Relaxed structures from a DFT study of interstitial O near the interface of amorphous Al2O3 on amorphous InGaZnO4

They can include metastable forms and reference structures, such as a clean host or a free molecule. Learned potentials proposed many of the starting structures, and made any amorphous part.

A periodic cell (Al52Ga20In20O159Zn20, charge -1, net moment 1 μB), relaxed in r2SCAN:
271
Lattice="11 0 0 0 11 0 0 0 25.6374" pbc="T T T"
O 7.582 9.481 0.23
O 0.264 9.908 0.263
Ga 8.291 3.756 0.394
In 2.572 3.953 0.532
Zn 6.919 0.228 0.694
Zn 3.521 0.521 0.697
O 5.745 7.232 0.75
Ga 5.703 5.332 1.127
In 10.968 6.126 1.131
In 3.594 7.529 1.096
O 1.397 7.707 1.127
In 9.406 9.066 1.074
O 5.856 3.193 1.226
O 9.003 5.318 1.16
O 3.848 5.405 1.336
O 3.351 9.79 1.61
O 3.075 2.183 1.651
O 9.076 2.64 1.662
Zn 10.984 2.868 1.674
O 0.409 0.943 1.773
Zn 1.473 9.622 1.85
O 0.95 4.459 2.164
O 5.828 0.249 2.364
O 9.688 7.526 2.543
Ga 5.839 2.069 2.611
O 8.834 10.535 2.557
O 6.425 5.535 2.905
Zn 8.496 5.802 3.009
O 4.343 7.695 3.111
Ga 10.405 0.274 3.152
Ga 2.879 2 3.45
O 0.449 9.7 3.518
In 4.34 9.868 3.491
Zn 8.882 2.821 3.574
O 1.125 6.698 3.7
O 7.185 2.029 3.874
O 4.628 2.653 3.911
Zn 5.036 4.661 4.017
Ga 1.372 4.854 3.961
Ga 10.793 7.944 3.969
O 2.957 0.336 4.167
O 1.644 2.982 4.34
O 9.384 4.51 4.288
Zn 2.937 7.097 4.308
In 6.092 7.312 4.304
In 7.474 10.892 4.252
O 6.093 9.375 4.482
O 10.119 1.421 4.557
O 3.24 5.156 4.563
O 7.987 6.881 5.024
Zn 1.658 10.149 5.034
O 3.03 8.817 5.152
Ga 5.75 2.377 5.534
Zn 0.12 2.904 5.644
O 6.215 4.184 5.56
O 8.835 10.082 5.654
O 10.717 8.083 5.762
O 0.866 4.874 5.878
O 6.644 0.874 6.023
In 8.312 4.967 5.99
O 5.1 6.786 6.118
In 2.801 4.017 6.364
O 4.144 2.298 6.568
In 9.855 0.506 6.741
Zn 0.341 6.5 6.737
In 8.755 8.219 6.675
O 0.924 10.714 6.737
In 3.97 8.279 6.954
Zn 2.764 0.884 7.072
O 9.72 2.623 7.058
O 1.501 2.503 7.152
O 4.212 10.371 7.337
Zn 5.67 5.364 7.385
O 9.46 6.242 7.386
O 1.835 7.619 7.588
O 7.448 4.437 7.826
O 7.043 8.778 7.817
In 6.422 10.812 7.765
Ga 0.878 9.219 7.857
O 4.001 4.489 8.013
O 8.458 0.398 8.365
In 8.081 2.562 8.543
Ga 4.389 2.698 8.529
O 10.168 8.898 8.463
O 6.059 1.892 8.63
In 0.273 3.067 8.773
Zn 8.572 5.526 9.034
O 3.325 1.156 9.076
O 4.233 8.303 9.074
Ga 3.89 10.196 9.236
O 10.947 1.058 9.315
O 5.938 6.088 9.272
O 1.974 9.728 9.331
O 9.495 3.844 9.645
Zn 2.284 7.564 9.565
In 6.338 8.126 9.677
O 5.675 10.425 9.89
Zn 1.633 0.53 9.995
O 1.718 3.907 9.992
Ga 10.011 7.933 10.065
O 8.345 7.078 10.21
Ga 4.717 5.257 10.341
O 0.502 6.929 10.35
In 9.393 0.196 10.378
O 4.54 3.391 10.378
Zn 6.023 1.387 10.563
O 7.955 1.732 10.629
O 3.213 6.367 10.758
Ga 2.878 3.005 11.196
O 9.777 9.363 11.254
O 2.174 1.376 11.606
In 1.23 5.343 11.584
In 9.197 3.018 11.704
O 3.43 9.324 11.791
O 5.936 8.439 11.922
O 5.447 5.892 12.016
Zn 7.541 6.354 11.976
Ga 4.256 7.482 11.953
O 0.052 3.619 12.239
O 5.185 1.251 12.263
Zn 5.052 10.329 12.299
O 10.104 1.008 12.356
O 8.132 4.626 12.42
O 2.838 4.2 12.573
Ga 0.884 1.219 12.887
Ga 9.821 8.96 13.07
O 8.317 7.807 13.194
Ga 2.308 9.076 13.263
O 0.559 8.271 13.365
Zn 4.365 4.902 13.452
O 3.285 7.311 13.477
O 0.524 5.629 13.571
Ga 5.957 2.047 13.691
O 7.821 2.2 13.697
Ga 6.691 8.441 13.765
O 1.518 10.727 13.781
Al 0.124 3.974 14.036
O 6.268 10.208 14
O 5.909 3.853 14.07
Al 7.791 4.088 14.071
O 0.8 2.321 14.316
O 9.519 10.062 14.512
Al 0.619 6.982 14.613
In 9.328 1.201 14.826
O 9.482 3.764 14.764
O 7.517 5.575 15.05
O 3.067 9.209 15.065
O 5.705 7.627 15.152
O 5.306 1.418 15.347
Al 3.671 7.483 15.301
O 4.164 5.663 15.385
O 10.162 7.334 15.518
Al 1.893 10.442 15.522
Al 6.194 10.907 15.62
O 1.976 6.736 15.673
O 3.047 3.351 15.78
O 0.708 4.24 15.896
Al 5.888 5.522 15.868
Al 9.786 9.051 15.982
Al 1.385 2.471 16.056
Al 2.445 5.017 16.056
Al 8.627 6.527 16.112
O 7.816 0.384 16.154
O 2.232 0.945 16.278
O 8.152 8.328 16.324
O 0.442 9.709 16.311
Al 4.521 2.651 16.408
O 10.583 1.906 16.526
Al 9.861 3.691 16.617
O 5.487 9.714 16.713
O 5.657 3.989 16.838
Al 6.47 8.182 16.879
O 8.252 2.884 17
O 9.275 5.319 17.191
O 6.663 6.409 17.261
O 3.906 7.657 17.282
Al 7.861 1.21 17.744
O 2.378 5.207 17.837
O 2.722 10.139 17.771
O 4.212 1.799 17.913
Al 7 3.672 17.931
Al 4.192 9.295 17.852
O 1.558 2.585 18.032
Al 0.952 9.6 18.021
Al 2.574 1.006 18.152
Al 2.658 6.871 18.302
O 1.261 7.919 18.447
O 6.65 10.899 18.389
O 10.398 3.594 18.474
O 10.143 9.174 18.512
Al 10.861 1.817 18.563
O 9.286 0.877 18.745
O 6.628 2.132 18.668
O 6.588 8.362 18.701
O 0.844 0.219 18.784
Al 1.164 4.258 18.789
Al 9.413 5.072 19.104
Al 7.138 6.647 19.051
O 7.431 4.751 19.245
O 8.899 6.859 19.248
Al 10.609 7.532 19.235
O 0.192 5.77 19.369
Al 5.062 1.742 19.508
Al 9.435 10.36 19.639
O 4.496 9.333 19.667
Al 6.37 9.801 19.826
O 3.395 6.71 19.911
O 3.236 0.972 19.963
O 0.426 1.945 20.377
O 1.969 4.125 20.421
O 5.912 6.375 20.368
O 7.991 10.035 20.511
Al 0.969 0.243 20.669
O 5.662 0.444 20.667
Al 4.767 7.737 20.73
O 5.682 2.971 20.76
O 2.048 9.768 20.846
O 9.587 4.716 20.864
Al 3.72 10.526 20.882
Al 6.037 4.716 21.007
O 10.945 7.758 20.965
Al 2.852 5.506 21.1
O 10.406 10.487 21.07
Al 10.846 5.968 21.436
Al 1.232 2.932 21.537
O 6.119 8.789 21.483
Al 1.571 8.215 21.762
Al 6.554 1.707 21.863
O 4.282 4.775 21.87
O 1.579 6.302 22.008
O 3.537 8.103 22.035
Al 7.561 9.602 22.152
O 8.232 2.36 22.306
Al 8.954 4.2 22.41
O 7.191 4.868 22.406
O 1.012 0.532 22.49
O 2.659 2.512 22.606
O 0.124 3.703 22.63
O 3.892 10.955 22.692
Al 10.587 10.305 22.846
O 9.783 5.998 22.947
O 6.91 0.1 22.951
Al 4.13 3.404 22.987
O 9.044 9.119 23.012
O 5.575 2.378 23.228
Al 2.477 0.859 23.299
O 0.75 8.924 23.284
Al 9.315 7.482 23.73
Al 4.145 7.915 23.655
Al 6.636 5.769 23.818
O 5.107 6.509 23.789
Al 5.327 10.842 23.753
Al 8.714 1.78 23.925
O 10.007 0.565 24.193
O 7.638 7.182 24.249
O 9.267 3.579 24.325
Al 0.083 3.876 24.341
O 5.351 9.145 24.268
O 4.071 3.496 24.761
O 2.822 8.065 24.776
O 2.141 0.492 24.952
Al 1.04 8.413 25.011
Al 5.691 2.61 25.092
O 7.485 1.913 25.221
O 6.718 4.64 25.211
O 1.004 5.112 25.171
O 10.291 7.649 25.213
Al 6.551 8.218 25.213
O 5.163 0.784 25.261
O 0.583 2.553 25.392
Al 0.441 0.731 25.525

A periodic cell (Al52Ga20In20O159Zn20, net moment 2 μB), relaxed in r2SCAN:
271
Lattice="11 0 0 0 11 0 0 0 25.6374" pbc="T T T"
O 7.61 9.499 0.209
O 0.26 9.911 0.255
Ga 8.308 3.732 0.36
In 2.579 3.979 0.545
Zn 6.953 0.231 0.745
Zn 3.531 0.533 0.718
O 5.777 7.225 0.762
Ga 5.715 5.323 1.143
O 9.019 5.304 1.099
In 10.978 6.129 1.127
In 3.608 7.538 1.11
O 1.398 7.717 1.127
In 9.422 9.065 1.072
O 5.854 3.201 1.228
O 3.861 5.42 1.339
O 3.062 2.197 1.646
O 9.095 2.64 1.636
Zn 0.001 2.877 1.637
O 3.361 9.789 1.609
O 0.408 0.955 1.745
Zn 1.483 9.634 1.851
O 0.962 4.461 2.147
O 5.818 0.263 2.365
O 9.684 7.511 2.522
O 8.824 10.554 2.528
Ga 5.843 2.082 2.621
O 6.439 5.53 2.908
Zn 8.494 5.785 2.966
Ga 10.401 0.286 3.13
O 4.352 7.698 3.117
Ga 2.878 2.009 3.451
O 0.432 9.702 3.496
In 4.338 9.872 3.504
Zn 8.898 2.826 3.559
O 1.124 6.697 3.678
O 7.202 2.035 3.862
O 4.627 2.659 3.913
Zn 5.037 4.672 4.03
Ga 1.369 4.855 3.958
Ga 10.788 7.937 3.957
O 2.939 0.335 4.146
O 1.634 2.987 4.327
O 9.382 4.527 4.256
Zn 2.936 7.099 4.309
In 6.102 7.322 4.311
In 7.483 10.905 4.26
O 10.121 1.429 4.535
O 6.102 9.385 4.474
O 3.237 5.159 4.561
O 7.992 6.895 5.03
Zn 1.641 10.145 5.022
O 3.026 8.823 5.145
Ga 5.74 2.385 5.545
Zn 0.127 2.897 5.641
O 6.216 4.187 5.559
O 8.847 10.093 5.649
O 10.722 8.087 5.747
O 0.862 4.879 5.87
O 6.632 0.879 6.016
In 8.322 4.976 5.975
O 5.094 6.787 6.113
In 2.797 4.032 6.371
O 4.133 2.306 6.566
Zn 0.343 6.508 6.732
In 8.76 8.227 6.671
O 0.931 10.717 6.732
In 9.864 0.509 6.751
O 9.719 2.626 7.047
In 3.965 8.281 6.952
Zn 2.759 0.886 7.073
O 1.5 2.512 7.15
O 4.208 10.372 7.338
Zn 5.675 5.368 7.381
O 9.467 6.247 7.379
O 1.837 7.622 7.584
O 7.456 4.444 7.812
O 7.043 8.785 7.811
In 6.414 10.816 7.76
Ga 0.885 9.225 7.857
O 4.002 4.495 8.019
O 8.449 0.403 8.357
In 8.076 2.568 8.533
Ga 4.381 2.699 8.527
O 10.171 8.899 8.451
O 6.053 1.897 8.618
In 0.269 3.069 8.769
Zn 8.577 5.529 9.022
O 3.32 1.159 9.076
O 4.232 8.3 9.075
Ga 3.887 10.194 9.239
O 10.943 1.053 9.293
O 5.941 6.088 9.269
O 1.973 9.729 9.335
O 9.495 3.847 9.643
Zn 2.281 7.558 9.563
In 6.339 8.126 9.666
O 5.67 10.428 9.895
Zn 1.626 0.534 9.989
O 1.714 3.898 10
Ga 10.012 7.928 10.05
O 8.344 7.077 10.202
Ga 4.714 5.256 10.329
O 0.5 6.92 10.346
In 9.383 0.198 10.361
O 4.541 3.388 10.38
Zn 6.017 1.396 10.554
O 7.948 1.741 10.619
O 3.209 6.36 10.76
Ga 2.883 2.999 11.198
O 9.77 9.361 11.232
O 2.172 1.372 11.607
In 1.229 5.33 11.581
In 9.189 3.022 11.695
O 3.438 9.325 11.787
Ga 4.256 7.479 11.947
O 5.938 8.434 11.924
O 5.445 5.886 12.011
Zn 7.541 6.353 11.96
O 10.092 0.999 12.325
O 5.2 1.249 12.265
O 0.051 3.593 12.257
Zn 5.071 10.326 12.281
O 8.146 4.637 12.438
O 2.833 4.182 12.588
Ga 0.863 1.224 12.864
Ga 9.815 8.958 13.041
O 8.318 7.799 13.195
Ga 2.309 9.084 13.248
O 0.559 8.273 13.349
Zn 4.373 4.893 13.44
O 3.286 7.316 13.476
O 0.53 5.615 13.569
Ga 5.977 2.046 13.686
O 7.843 2.212 13.71
Ga 6.689 8.432 13.76
O 1.5 10.729 13.766
Al 0.103 3.968 14.045
O 6.282 10.2 14.009
O 5.913 3.851 14.081
Al 7.792 4.097 14.083
O 0.691 2.264 14.346
O 9.509 10.066 14.484
Al 0.628 6.982 14.588
In 9.363 1.211 14.82
O 9.471 3.802 14.806
O 7.514 5.568 15.089
O 3.042 9.208 15.07
O 5.704 7.621 15.162
O 5.319 1.414 15.341
Al 3.666 7.482 15.291
O 4.152 5.655 15.391
O 10.165 7.327 15.486
Al 1.853 10.434 15.501
Al 6.219 10.909 15.622
O 1.971 6.733 15.671
O 3.028 3.334 15.783
O 0.706 4.229 15.894
Al 5.876 5.524 15.884
Al 9.771 9.041 15.929
Al 2.434 5.01 16.045
Al 1.363 2.459 16.065
Al 8.655 6.517 16.105
O 7.838 0.411 16.163
O 2.197 0.923 16.285
O 8.161 8.309 16.333
O 0.403 9.713 16.317
Al 4.516 2.638 16.388
O 10.572 1.927 16.584
Al 9.864 3.727 16.646
O 5.505 9.719 16.726
O 5.634 3.982 16.852
Al 6.476 8.174 16.884
O 8.262 2.924 17.058
O 9.31 5.372 17.256
O 6.629 6.404 17.294
O 3.901 7.668 17.273
Al 7.876 1.233 17.756
O 2.32 5.224 17.837
Al 4.187 9.307 17.837
O 2.693 10.112 17.801
O 4.209 1.759 17.883
O 1.568 2.574 18.049
Al 6.971 3.678 17.951
Al 0.913 9.573 18.022
Al 2.562 0.984 18.137
Al 2.641 6.89 18.267
O 1.19 7.859 18.402
O 6.689 10.908 18.398
O 10.434 3.633 18.506
Al 10.865 1.823 18.565
O 10.117 9.149 18.556
O 6.618 2.132 18.692
O 6.639 8.367 18.712
O 0.829 0.203 18.798
O 9.291 0.902 18.783
Al 1.182 4.236 18.803
Al 7.13 6.642 19.067
Al 9.369 5.027 19.202
O 7.412 4.75 19.266
Al 10.577 7.497 19.259
O 8.887 6.822 19.388
Al 5.03 1.76 19.485
O 0.145 5.757 19.629
Al 9.438 10.372 19.644
O 4.524 9.354 19.652
Al 6.4 9.798 19.818
O 3.373 6.764 19.884
O 3.223 1.011 19.957
O 0.45 1.947 20.402
O 2.035 4.139 20.397
O 5.869 6.38 20.356
O 7.999 10.098 20.548
Al 1.017 0.239 20.666
O 5.617 0.45 20.669
Al 4.765 7.767 20.708
O 5.598 2.982 20.76
O 9.521 4.45 20.923
O 0.071 8.01 20.935
O 2.146 9.821 20.885
Al 3.803 10.596 20.877
Al 5.92 4.73 21.006
Al 2.83 5.579 21.079
O 10.475 10.389 21.058
Al 1.38 2.895 21.505
O 6.131 8.793 21.472
Al 10.909 5.502 21.581
Al 1.685 8.308 21.817
Al 6.474 1.683 21.859
O 4.219 4.813 21.887
O 1.498 6.42 21.915
O 3.562 8.057 22.058
Al 7.561 9.6 22.169
O 8.138 2.309 22.28
Al 8.685 4.109 22.395
O 7.062 4.87 22.407
O 1.009 0.559 22.494
O 2.74 2.445 22.584
O 0.478 3.967 22.567
O 3.923 10.93 22.715
O 9.745 5.992 22.873
Al 10.602 10.297 22.864
O 6.9 0.09 22.973
Al 4.132 3.424 23.005
O 9.065 9.1 22.988
O 5.572 2.397 23.24
Al 2.496 0.82 23.308
O 0.802 8.968 23.302
Al 9.316 7.458 23.705
Al 4.159 7.901 23.688
O 5.062 6.469 23.839
Al 5.336 10.819 23.8
Al 8.675 1.72 23.888
Al 6.602 5.78 23.85
O 9.298 3.55 24.15
O 9.985 0.538 24.159
O 7.63 7.182 24.228
Al 0.109 3.904 24.274
O 5.369 9.12 24.286
O 4.066 3.508 24.771
O 2.827 8.068 24.783
O 2.148 0.487 24.962
Al 1.047 8.417 25.025
Al 5.687 2.616 25.103
O 7.504 1.939 25.216
O 6.738 4.623 25.202
O 1.002 5.119 25.164
O 10.305 7.641 25.178
Al 6.581 8.221 25.238
O 5.182 0.789 25.281
O 0.544 2.549 25.313
Al 0.443 0.734 25.514

A periodic cell (Al52Ga20In20O159Zn20, charge -2), relaxed in r2SCAN:
271
Lattice="11 0 0 0 11 0 0 0 25.6374" pbc="T T T"
O 7.575 9.447 0.245
O 0.27 9.881 0.277
Ga 8.277 3.742 0.395
In 2.56 3.932 0.524
Zn 6.878 0.196 0.656
Zn 3.505 0.504 0.678
O 5.731 7.197 0.734
Ga 5.697 5.303 1.105
In 10.946 6.109 1.126
In 3.584 7.5 1.105
O 1.386 7.678 1.132
In 9.405 9.059 1.095
O 5.849 3.181 1.216
O 8.98 5.312 1.162
O 3.841 5.377 1.341
O 3.067 2.165 1.645
O 3.348 9.768 1.602
O 9.065 2.637 1.671
Zn 10.975 2.851 1.676
O 0.392 0.928 1.775
Zn 1.474 9.593 1.853
O 0.933 4.452 2.169
O 5.809 0.237 2.339
Ga 5.844 2.051 2.6
O 9.687 7.507 2.562
O 8.846 10.506 2.593
O 6.425 5.524 2.895
Zn 8.489 5.784 3.015
O 4.354 7.687 3.111
Ga 10.416 0.26 3.17
Ga 2.885 1.992 3.445
O 0.462 9.685 3.528
In 4.356 9.863 3.473
Zn 8.879 2.81 3.583
O 1.144 6.7 3.713
O 7.186 2.002 3.868
O 4.636 2.644 3.902
Zn 5.049 4.648 4.012
Ga 1.383 4.853 3.956
Ga 10.8 7.93 3.981
O 2.966 0.325 4.154
O 1.655 2.98 4.339
O 9.376 4.501 4.298
Zn 2.957 7.091 4.325
In 6.098 7.301 4.311
In 7.498 10.881 4.283
O 6.111 9.366 4.466
O 10.125 1.419 4.563
O 3.253 5.149 4.556
Zn 1.678 10.14 5.035
O 7.984 6.875 5.052
O 3.052 8.814 5.156
Ga 5.748 2.368 5.533
Zn 0.113 2.911 5.635
O 6.229 4.17 5.559
O 8.853 10.097 5.702
O 10.715 8.075 5.773
O 0.87 4.877 5.871
O 6.631 0.862 6.026
In 8.321 4.959 6.013
O 5.098 6.789 6.125
In 2.804 4.008 6.353
O 4.144 2.292 6.563
Zn 0.351 6.5 6.749
In 8.759 8.221 6.701
O 0.942 10.706 6.734
In 9.885 0.522 6.793
O 9.7 2.65 7.048
In 3.978 8.289 6.967
Zn 2.761 0.889 7.078
O 1.491 2.506 7.139
O 4.211 10.382 7.341
Zn 5.67 5.382 7.407
O 9.473 6.243 7.406
O 1.837 7.628 7.601
O 7.441 4.463 7.85
O 7.042 8.78 7.838
In 6.426 10.82 7.781
Ga 0.88 9.226 7.873
O 4.002 4.492 7.989
O 8.45 0.413 8.377
Ga 4.397 2.714 8.53
O 10.171 8.917 8.494
O 6.061 1.903 8.64
In 8.076 2.58 8.563
In 0.276 3.09 8.768
O 3.323 1.177 9.073
Zn 8.58 5.543 9.063
O 4.231 8.326 9.084
O 10.95 1.045 9.218
Ga 3.89 10.221 9.241
O 5.929 6.112 9.292
O 1.975 9.752 9.339
O 9.502 3.85 9.645
Zn 2.295 7.599 9.584
In 6.332 8.147 9.71
O 5.676 10.443 9.886
Zn 1.617 0.557 9.994
O 1.723 3.938 9.972
Ga 10.011 7.968 10.115
O 8.35 7.1 10.234
In 9.421 0.216 10.37
O 4.547 3.414 10.372
Ga 4.733 5.279 10.389
O 0.517 6.979 10.382
Zn 6.038 1.389 10.589
O 7.965 1.744 10.637
O 3.223 6.396 10.771
Ga 2.874 3.026 11.176
O 9.772 9.395 11.303
O 2.176 1.399 11.591
In 1.261 5.394 11.599
In 9.223 3.019 11.728
O 3.396 9.346 11.807
O 5.916 8.479 11.946
O 5.449 5.936 12.045
Zn 7.556 6.382 12.02
Ga 4.242 7.51 11.989
O 10.181 1.056 12.249
O 0.064 3.704 12.217
O 5.202 1.255 12.291
O 8.136 4.635 12.385
Zn 4.997 10.349 12.353
O 2.865 4.232 12.536
Ga 0.904 1.267 12.912
Ga 9.802 9.031 13.144
O 8.308 7.857 13.217
Ga 2.266 9.087 13.285
Zn 4.38 4.872 13.457
O 3.232 7.346 13.488
O 0.509 8.297 13.46
O 0.617 5.673 13.618
Ga 5.974 2.04 13.736
O 7.857 2.192 13.714
Ga 6.682 8.474 13.798
O 1.506 10.762 13.79
O 5.942 3.848 13.963
Al 0.18 4.018 14.012
Al 7.807 4.112 14.049
O 6.201 10.226 14.039
O 1.009 2.454 14.267
O 9.517 10.079 14.622
O 9.538 3.871 14.694
Al 0.588 7 14.707
In 9.168 1.193 15.036
O 7.483 5.638 14.971
O 3.07 9.246 15.065
O 5.674 7.621 15.153
O 4.126 5.693 15.336
Al 3.634 7.519 15.316
O 5.322 1.473 15.424
Al 1.903 10.482 15.528
O 1.966 6.768 15.747
O 10.151 7.273 15.69
Al 6.098 10.902 15.674
Al 5.855 5.668 15.805
O 3.112 3.374 15.889
O 0.719 4.259 15.964
Al 1.457 2.48 16.05
Al 2.478 5.037 16.086
Al 8.536 6.533 16.134
Al 9.788 9.046 16.141
O 7.724 0.229 16.245
O 2.298 0.959 16.306
O 8.109 8.341 16.282
O 0.497 9.675 16.292
O 10.668 1.877 16.433
Al 9.904 3.636 16.532
Al 4.609 2.718 16.56
O 8.316 2.724 16.661
O 5.763 4.109 16.707
O 5.407 9.701 16.721
Al 6.46 8.252 16.909
O 8.91 5.108 17.156
O 6.674 6.47 17.243
O 3.9 7.665 17.298
Al 7.303 3.92 17.619
Al 7.75 1.192 17.754
O 2.724 10.18 17.832
O 2.466 5.192 17.861
Al 4.169 9.301 17.899
O 1.522 2.582 18.045
Al 0.981 9.607 18.001
O 4.235 1.832 18.085
Al 2.573 1.042 18.23
Al 2.659 6.871 18.315
O 6.745 2.479 18.385
O 10.295 3.539 18.414
O 10.09 9.136 18.369
O 1.294 7.958 18.486
O 6.469 0.157 18.584
Al 10.812 1.797 18.572
O 0.73 0.193 18.733
O 9.23 0.862 18.678
Al 1.128 4.271 18.69
O 6.611 8.414 18.71
O 0.115 5.759 18.937
Al 9.406 5.077 19.097
Al 7.139 6.7 19.054
O 7.457 4.798 19.25
O 8.902 6.876 19.178
Al 10.63 7.485 19.165
Al 5.564 1.62 19.321
Al 9.45 10.354 19.577
O 4.482 9.329 19.693
Al 6.344 9.87 19.799
O 3.38 6.706 19.929
O 2.789 0.885 20.094
O 0.29 1.917 20.378
O 1.814 4.174 20.395
O 5.922 6.372 20.357
O 7.986 10.111 20.493
Al 1.054 0.226 20.608
O 5.977 2.877 20.687
Al 4.778 7.734 20.741
O 5.449 0.461 20.786
Al 6.218 4.647 20.834
O 9.7 4.782 20.858
O 0.007 7.604 20.912
O 2.053 9.666 20.879
Al 3.692 10.577 20.891
O 10.463 10.382 20.991
Al 2.872 5.445 21.068
Al 1.162 2.906 21.486
O 6.143 8.784 21.473
Al 10.895 5.943 21.617
O 4.307 4.641 21.739
Al 1.624 8.153 21.754
Al 6.545 1.686 21.916
O 1.639 6.233 22.076
O 3.564 8.034 22.062
Al 7.565 9.609 22.118
O 8.268 2.316 22.339
O 7.272 4.849 22.342
Al 9.01 4.126 22.378
O 0.976 0.501 22.471
O 2.587 2.529 22.611
O 0.057 3.675 22.631
O 3.825 10.92 22.743
Al 10.612 10.262 22.779
O 6.883 0.075 22.963
Al 4.097 3.393 22.965
O 9.809 5.979 23.041
O 9.044 9.1 22.979
O 5.56 2.402 23.224
Al 2.428 0.859 23.29
O 0.731 8.85 23.273
Al 4.148 7.831 23.671
Al 5.285 10.78 23.739
Al 6.652 5.716 23.753
O 5.096 6.409 23.764
Al 9.298 7.485 23.75
Al 8.729 1.749 23.959
O 10.01 0.526 24.21
O 7.62 7.152 24.229
O 5.34 9.086 24.274
O 9.268 3.543 24.364
Al 0.069 3.85 24.354
O 4.043 3.477 24.75
O 2.818 8.012 24.784
O 2.115 0.48 24.949
Al 1.035 8.386 25.009
Al 5.677 2.598 25.072
O 5.146 0.757 25.237
O 7.47 1.879 25.226
O 6.715 4.604 25.178
O 0.989 5.094 25.171
O 10.265 7.648 25.239
Al 6.555 8.183 25.212
O 0.584 2.534 25.402
Al 0.424 0.704 25.524
